First-principles data

When SrCr7O12 (Im-3) is calculated with PBE+U, the highest spin moment of any atom is 3.060 μB.